TaVSi2As2 in No. 99, neutral tantalum-on-arsenic antisite (next to 4 As, 4 Ta and 1 V), 24 atoms per supercell by r2SCAN => average displacement of first-nearest-neighbor atoms away from the defect site -0.007 Å, largest displacement of a host atom 0.092 Å
CdHg5S2Se4 in No. 1 by r2SCAN => ρ 7.303 g/cm³, mean nearest-neighbour (NN) spacing 2.603 Å, a 7.461 Å, b 7.465 Å, cell parameter along the c axis 7.472 Å, mean Cd–neighbor distance (4 nearest neighbors) 2.612 Å
Co3Ni7 in No. 12, neutral cobalt vacancy defect (next to 12 Ni), 30 atoms per supercell by HSE06 (remark: doubtful: the run may have ended in a false, metastable or unconverged electronic or spin state) => DOS within ~0.4 eV of EF 0.294 states/eV per atom, near-EF spin polarization -29.85 %, M_tot per cell 32.27 Bohr magnetons, largest local magnetic moment (spin contribution) 2.124 Bohr magnetons
ZrMo2Se4Te2 in No. 8 by PET-OMAD-S (machine-learned potential) (remark: doubtful: it includes the strain energy of another functional's geometry) => formation energy -0.7 eV atom⁻¹